At the r2SCAN+U+rVV10 level, CuNpO2(TeO3)2 (P-1) shows a magnetic moment of 0.00 μB per atom.

According to r²SCAN, Rb2BaLaF8 (I-4m2) has a magnetic moment of 0.08 μB per atom.

At the r²SCAN level, Os2O5 (C2/c) shows a magnetic moment of 0.00 μB per atom.

At the r²SCAN level, Sr2EuAmO6 (P21/c) shows a magnetic moment of 1.00 μB per atom.

According to r²SCAN, Mn2Pd5Au (Pbam) has a magnetic moment of 1.17 μB per atom.

At the r2SCAN+U level, SrNi2TeO6 (R3) shows a magnetic moment of 0.00 μB per atom.

At the r2SCAN+U level, CsCo2F6 (I41/amd) shows a magnetic moment of 0.00 μB per atom.

Experimentally, Fe0.8Ni0.2 (alloy) has a saturation moment per atom of 2.22 μB. According to r²SCAN, Fe4Ni (Fmmm) has a magnetic moment of 2.29 μB per atom.

According to r²SCAN, FePt2Au (R-3m) has a magnetic moment of 0.00 μB per atom.

At the r²SCAN level, CaZr2Zn9 (R-3m) shows a magnetic moment of 0.16 μB per atom.

At the r²SCAN level, CaYIrAg (P4mm) shows a magnetic moment of 0.04 μB per atom.

At the r2SCAN+rVV10 level, CrNb2Te2Se4 (P1) shows a magnetic moment of 0.00 μB per atom.

According to r²SCAN, Ta6VW (I4/mmm) has a magnetic moment of 0.00 μB per atom.

At the r2SCAN+U level, Ce7TcBr12 (R-3) shows a magnetic moment of 0.00 μB per atom.

At the r²SCAN level, Ba3Cu2O6 (I4/mmm) shows a magnetic moment of 0.00 μB per atom.

At the r²SCAN level, Nb6CoAl (Pm-3) shows a magnetic moment of 0.13 μB per atom.

At the r²SCAN level, ScZrFe2Si2C (Cm) shows a magnetic moment of 0.00 μB per atom.

At the r2SCAN+U level, Cs2CeTa2O7 (C2/m) shows a magnetic moment of 0.10 μB per atom.

According to r2SCAN+rVV10, Gd4CoAt5 (P-1) has a magnetic moment of 0.00 μB per atom.

At the r2SCAN+U level, K2FeAlB2P4O16(OH)2 (P1) shows a magnetic moment of 0.00 μB per atom.

According to r²SCAN, Sc4Mg (I4/m) has a magnetic moment of 0.61 μB per atom.

According to r2SCAN+rVV10, Tl3YPu2Se6 (C2/m) has a magnetic moment of 0.00 μB per atom.

According to r²SCAN, Ce3Pd20Si6 (Fm-3m) has a magnetic moment of 0.00 μB per atom.

According to r2SCAN+U, K3Cu2HP4O14 (P-1) has a magnetic moment of 0.00 μB per atom.